Simulation summary

Compound & Symmetry & Functional & Result \\
\hline
MgIr2Si & Cmcm & DFT-r2SCAN & states at the Fermi level per eV per atom of its element (Ir 5d) 0.97; states at the Fermi level per eV per atom of its element (Si 3p) 0.22 \\
GeTaTe$_6$ & C2/m, monoclinic & r2SCAN+rVV10 & states at the Fermi level per eV per atom of its element (Ge 4s) 0.093; states at the Fermi level per eV per atom of its element (Ge 4p) 0.12; states at the Fermi level per eV per atom of its element (Ta 5d) 0.57; states at the Fermi level per eV per atom of its element (Te 5s) 0.014; states at the Fermi level per eV per atom of its element (Te 5p) 0.39 \\
Zr4CoCuAs2 & Pm & DFT-r2SCAN & states at the Fermi level per eV per atom of its element (Zr 4d) 0.82; states at the Fermi level per eV per atom of its element (Co 3d) 0.65; states at the Fermi level per eV per atom of its element (Cu 3d) 0.16; states at the Fermi level per eV per atom of its element (As 4s) 0.009; states at the Fermi level per eV per atom of its element (As 4p) 0.080 \\
LaMgSn & Pnma, orthorhombic & DFT-r2SCAN & states at the Fermi level per eV per atom of its element (La 5d) 0.88; states at the Fermi level per eV per atom of its element (La 4f) 0.055; states at the Fermi level per eV per atom of its element (Sn 5s) 0.012; states at the Fermi level per eV per atom of its element (Sn 5p) 0.14 \\
TaMnRuIr & F-43m & DFT-r2SCAN & states at the Fermi level per eV per atom of its element (Ta 5d) 0.13; states at the Fermi level per eV per atom of its element (Mn 3d) 0.086; states at the Fermi level per eV per atom of its element (Ru 4d) 0.072; states at the Fermi level per eV per atom of its element (Ir 5d) 0.049 \\
Ti$_4$Ta$_2$Al$_3$N$_3$ & C2/c, monoclinic & DFT-r2SCAN & states at the Fermi level per eV per atom of its element (Ti 3d) 0.52; states at the Fermi level per eV per atom of its element (Ta 5d) 0.43; states at the Fermi level per eV per atom of its element (Al 3p) 0.080; states at the Fermi level per eV per atom of its element (N 2p) 0.064 \\
SrPt$_2$AlGe & P4/nmm, tetragonal & DFT-r2SCAN & states at the Fermi level per eV per atom of its element (Sr 4d) 0.45; states at the Fermi level per eV per atom of its element (Pt 5d) 0.40; states at the Fermi level per eV per atom of its element (Al 3p) 0.60; states at the Fermi level per eV per atom of its element (Ge 4s) 0.051; states at the Fermi level per eV per atom of its element (Ge 4p) 0.49 \\
Ce$_2$SnH$_2$ & I4/mmm, tetragonal & DFT-r2SCAN & states at the Fermi level per eV per atom of its element (Ce 5d) 0.15; states at the Fermi level per eV per atom of its element (Ce 4f) 0.30; states at the Fermi level per eV per atom of its element (Sn 5s) 0.005; states at the Fermi level per eV per atom of its element (Sn 5p) 0.18; states at the Fermi level per eV per atom of its element (H 1s) 0.005 \\
PbPa$_2$F$_{11}$ & Ibam, orthorhombic & DFT-r2SCAN & states at the Fermi level per eV per atom of its element (Pb 6s) 0.00; states at the Fermi level per eV per atom of its element (Pb 6p) 0.001; states at the Fermi level per eV per atom of its element (Pa 6d) 0.016; states at the Fermi level per eV per atom of its element (Pa 5f) 3.79; states at the Fermi level per eV per atom of its element (F 2p) 0.013 \\
La$_6$Sb$_3$Se$_2$S & C2/m, monoclinic & r2SCAN+rVV10 & states at the Fermi level per eV per atom of its element (La 5d) 0.62; states at the Fermi level per eV per atom of its element (La 4f) 0.12; states at the Fermi level per eV per atom of its element (Sb 5s) 0.002; states at the Fermi level per eV per atom of its element (Sb 5p) 0.10; states at the Fermi level per eV per atom of its element (Se 4p) 0.055; states at the Fermi level per eV per atom of its element (S 3p) 0.045 \\
Pt$_3$CuAu$_2$ & P-3m1, trigonal & DFT-r2SCAN & states at the Fermi level per eV per atom of its element (Pt 5d) 0.64; states at the Fermi level per eV per atom of its element (Cu 3d) 0.19; states at the Fermi level per eV per atom of its element (Au 5d) 0.086 \\
CaPt & P6$_3$/mmc, hexagonal & DFT-r2SCAN & states at the Fermi level per eV per atom of its element (Ca 3d) 0.21; states at the Fermi level per eV per atom of its element (Pt 5d) 0.12 \\
Sr$_3$NiGa$_3$ & C2/m, monoclinic & DFT-r2SCAN & states at the Fermi level per eV per atom of its element (Sr 4d) 0.44; states at the Fermi level per eV per atom of its element (Ni 3d) 0.54; states at the Fermi level per eV per atom of its element (Ga 4s) 0.026; states at the Fermi level per eV per atom of its element (Ga 4p) 0.70 \\
Sc$_3$RhPtGa$_3$Ge & P-6, hexagonal & DFT-r2SCAN & states at the Fermi level per eV per atom of its element (Ge 4p) 0.16 \\
Ca$_4$LaSe$_5$ & I4/mmm, tetragonal & r2SCAN+rVV10 & states at the Fermi level per eV per atom of its element (Ca 3d) 0.12; states at the Fermi level per eV per atom of its element (La 5d) 0.86; states at the Fermi level per eV per atom of its element (La 4f) 0.12; states at the Fermi level per eV per atom of its element (Se 4p) 0.022 \\
La$_2$MgAu$_4$Si$_3$ & P-4m2, tetragonal & DFT-r2SCAN & states at the Fermi level per eV per atom of its element (La 5d) 0.65; states at the Fermi level per eV per atom of its element (La 4f) 0.091; states at the Fermi level per eV per atom of its element (Au 5d) 0.084; states at the Fermi level per eV per atom of its element (Si 3p) 0.29 \\